Crystal; System; Theory; Remark; Smallest bonded Al–Al distance [Å]; Longest Al–Al bond length [Å]; Length of the Al-C bond to the adsorbed species [Å]
bare Al(111) surface; "surface Al atom (bonded to 4 Al, and to C of the adsorbate; 0.4 Å above the adsorbate-free surface's top heavy atom; one of 2 alike) beside the adsorbed product of the step Et* → CH2=CH2* + H* (earlier: Et is adsorbed alone), adsorbate coverage of 0.91 per nm²"; r²SCAN+rVV10; the product may have lower forms; 2.76; 2.93; 2.04